Simulation summary

V_O + NH near the interface of a-SiO<sub>2</sub> on a-InGaZnO<sub>4</sub> (model no. 2), 1.7 Å into the amorphous SiO2 from interface 1 by HSE06 (remark: one site in one model; includes a wider rearrangement of the stack; not checked against measurements) -> NH-radical binding energy (bound if >0), q = +2 before and after binding 3.84 eV, NH binding energy referenced to the isolated radical (Fermi level at the center of the amorphous InGaZnO<sub>4</sub> bandgap, positive if favorable) 5.03 eV